DFT results

Task: estimate the HSE06 result for vacant O site in amorphous In–Zn oxide (In:Zn = 1:2) (model 4 (156 atoms/cell), Fermi level at EC, reservoir ½O₂) (remark: a learned potential made the glass; not checked against measurements).
Answer: ΔEf of the most stable configuration among the sites, q = +2 1.38 eV and ΔEf of the most stable configuration among the sites, q = 0 2.47 eV

Q: What does transition-state theory with Eckart tunneling on CCSD(T)//ωB97X-D3(BJ) give for the insertion Ta(CH₃)₃Cl₂(g) + SiH₂(g) → Ta(SiH₂CH₃)(CH₃)₂Cl₂(g) (remark: the same calculation in ωB97M-V missed its lab check on rates; a lower saddle may exist; may be far slower at low pressure; its basis overbinds saddles with such heavy atoms, so the barrier is probably too low)?
A: The log10(k∞/cm³ molecule⁻¹ s⁻¹) at 100 °C is -16.4, the log10(k∞/cm³ molecule⁻¹ s⁻¹) at 200 °C is -15.7, the log10(k∞/cm³ molecule⁻¹ s⁻¹) at 300 °C is -15.2 and the log10(k∞/cm³ molecule⁻¹ s⁻¹) at 400 °C is -14.8.

Task: estimate the rev-vdW-DF2 on r2SCAN+rVV10 geometries result for the reaction Si-CH3 + HCl → Si-Cl + CH4 of one molecule with one Si-CH3 bond in hydrogenated amorphous silicon carbon nitride (SiCN:H) with 39 at.% H (model composition Si₃₆N₂₂C₂₈H₅₄) (site-averaged over 3 representative bonds) (remark: the same calculation in r2SCAN+rVV10 missed its lab check on reaction energies; the glass is a bond-switching model; many such bonds gave no path).
Answer: final-state energy relative to the free reactant molecule and pristine glass (by-product in the gas phase, negative if exoergic) -1.23 eV

Q: What does r2SCAN-D4//ωB97X-D3(BJ) give for gaseous CFBrI (name: bromofluoroiodomethyl radical) (remark: not checked against measurements)?
A: The vertical IP is 8.46 eV, the E(neutral) − E(anion) with both at the neutral equilibrium geometry is 0.86 eV, the AEA is 2.39 eV and the E(neutral) − E(anion) at the anion's equilibrium geometry is 3.23 eV.

Q: What does r2SCAN on r2SCAN+rVV10 geometries give for reacted acetylacetone (enol) (split into C5H7O2 (on Hf) and H (on O)) on HfO₂(-111) (monoclinic, clean surface) (0.76 nm⁻² coverage) (remark: other products may be lower)?
A: The adsorption-induced vacuum level shift ΔE_vac (relative to the surface without adsorbate) is -0.79 eV.

Q: What does LC-ωPBE-D3(BJ)/SMD//B3LYP-D4 give for the aqueous cleavage of the Ga-O bond of Ga(OH)2(H2O)-OSi(OH)3 (a cluster model of a silicate of Ga) by acid hydrolysis with H3O⁺ (hydrolysis in 1 M etchant with 3 extra explicit solvent waters) (remark: this method missed its lab check; the change with temperature is unreliable; the metal has fewer neighbors than in many solids, so may react far more easily than its film; the metal may hold too few waters; ωB97M-V's barriers on metals are below measured ones; forms with a further bridge, which can be much lower, were left out)?
A: The log10 k (Eyring, per bond, k in s⁻¹, 80 °C, 1 M etchant) is 6.9 and the log10 k (Eyring, per bond, k in s⁻¹, 160 °C, 1 M etchant) is 5.8.

Q: What does HSE06-D3(BJ)//r2SCAN+rVV10 give for the reaction C6H6N* + H2O → aniline + OH* at a full inhibitor layer of aniline (bound by aniline + OH* → C6H6N* + H2O; 4.5 per nm²) on amorphous Al2O3 with 7.2 OH per nm² (1.11 nm² cell) (remark: r2SCAN+rVV10 missed its lab check on layers' densities and losses; one patch of a glass that a learned potential made; the slab has a lower form)?
A: The reaction energy from the separated reactants to the adsorbed products is -0.52 eV, the reaction energy including product desorption, relative to the separated reactants is -0.06 eV and the E_des of the gaseous product is 0.46 eV.

Task: estimate the rev-vdW-DF2 on r2SCAN+rVV10 geometries result for the reaction Si-CH3 + H2 → Si-H + CH4 of one molecule with one Si-CH3 bond in Si₂₇C₁₈O₄₅H₅₄ model of organosilicate glass (SiCOH) with a methyl-to-silicon ratio of 2:3 (one site picked for a low-lying product, d(Si–C) = 1.84 Å, attacked Si bound to 3 O + 1 C, leaving C to 3 H + 1 Si, ∠Si–C–X = 107°, 112°, 113°) (remark: the same calculation in r2SCAN+rVV10 missed its lab check on reaction energies; the glass is a bond-switching model).
Answer: final-state energy relative to the free reactant molecule and pristine glass (by-product in the gas phase, negative if exoergic) -0.18 eV

Q: What does RPBE//rev-vdW-DF2 give for the reaction Mo(CH2CHCH2)Cp(CO)2* + O* → MoCp(CO)2* + CH2CH(CH2)O* on Mo(321) (remark: the barrier may be far too high, as the path may not begin at the reactant's lowest pose; only an estimate, as no saddle converged)?
A: The activation barrier with respect to the separately adsorbed reactants is 2.50 eV.

Task: estimate the r2SCAN with half a core hole result for an O atom (of a hydroxyl; neighbours Zn at 2.08 Å (which has 4 O), Ga at 2.13 Å (5 O), In at 2.18 Å (5 O); H at 0.974 Å; 0.97 Å from the defect) at interstitial H (charge +1; as a hydroxyl; nearest metals Zn at 2.5 Å, Ga at 2.5 Å, In at 2.6 Å, In at 3.4 Å and In at 3.4 Å) in amorphous InGaZnO4 (1 eV broadening, energy scale calibrated to ZnO's measured peak) (remark: such values missed their lab check; a learned potential made the glass).
Answer: rising-edge energy at 0.25 Mb in the O K-edge absorption spectrum 533.76 eV, O K-edge XAS centroid (528–548 eV) 540.08 eV, O K-edge XAS peak position (1st of 3 peaks) 537.0 eV, O K-edge XAS peak position (peak 2 of 3) 539.1 eV and O K-edge XANES peak position (peak 3 of 3) 541.2 eV

Task: estimate the LAK on r2SCAN geometries result for a Ga atom (bonded to 4 O; 3.84 Å from the defect) at interstitial H (charge -1; as H on metal; nearest metals Ga at 1.7 Å, Ga at 1.8 Å, Ga at 3.2 Å, Ga at 3.3 Å and Ga at 3.6 Å) in amorphous gallium zinc oxide with an atomic Ga:Zn ratio of 2:1 (remark: such values missed their lab check; a learned potential made the glass; usually not the lowest form at this charge; includes a lasting rearrangement of the glass).
Answer: ⁷¹Ga quadrupole coupling C_Q (eQV_zz/h) -27.2 MHz

Q: What does PBEsol on rescaled r2SCAN geometries give for an isolated 1.71 nm thick (0001) slab of elemental ruthenium (space group P6₃/mmc) (8 atomic planes, ordered array of 7.9 H adatoms per nm² on the upper surface, at 300 K, current flow in the [1-100] direction) (remark: not checked against measurements)?
A: The width-normalized ballistic conductance is 31.7 G₀/nm, the specific ballistic conductance Gb/A is 1.45 ×10¹⁵ S/m², the ballistic conductance per unit area relative to bulk is 1.02, the relative conductivity σ/σ_bulk (constant-τ approximation, same τ for both) is 0.823 and the ballistic conductance normalized to the clean-film value in the same crystallographic direction is 0.950.

Task: estimate the ωB97X-D3(BJ) result for gaseous BiBr (name: bismuth monobromide).
Answer: energy of zero-point vibrations 0.015 eV and vibrational constant ωe 244 cm-1

Task: estimate the HSE06 result for the (Te_{Si}–V_{Si}) defect complex in diamond cubic elemental silicon (space group Fd-3m) (charge -1, spin 1/2, about Cs symmetry, nucleus: Te with 3 Si at 2.62 to 2.64 Å, part of the defect, 3.32 Å from the atom with the most spin) (remark: the isotropic part lacks core polarization; in a test radical the isotropic part was over 25% off the all-electron value).
Answer: principal ¹²⁵Te hyperfine value (smallest in size) 68.3 MHz, principal ¹²⁵Te hyperfine value (middle in size) 83.3 MHz and principal ¹²⁵Te hyperfine value (largest in size) 101 MHz

Task: estimate the PBE0-D3(BJ)/SMD//B3LYP-D4 result for the aqueous cleavage of the Si-O bond of Si(CH3)3-OSi(OH)3 (a cluster model of a silylated oxide or low-k film) by water (helped by H3PO4) (3 further explicit waters, etchant at 1 mol/L, direct path with no adduct) (remark: this method missed its lab check; the change with temperature is unreliable).
Answer: log10 k (Eyring, per bond, k in s⁻¹, 80 °C, 1 M etchant) -3.6 and log10 k (Eyring, per bond, k in s⁻¹, 160 °C, 1 M etchant) -2.6

Q: What does DD-RSH-CAM give for a B_{O} center in ordered Hf₀.₅Zr₀.₅O₂ (space group P2₁) (ordered alloy, 2a site coordinated by 2 Zr, 1 Hf and 1 O at an average distance of 2.21 Å) (remark: a further charge may be stable)?
A: The most positive stable charge state is 3 e and the q_min (lowest stable charge state) is -3 e.